Computed values

A free-standing [100] nanowire (d = 1.5 nm) of NiSi (No. 62) (76 atoms per repeat, as Ni38Si38) was studied in RPBE on rescaled r2SCAN geometries, where its Fermi-level DOS per atom equals 0.232 states/(eV atom).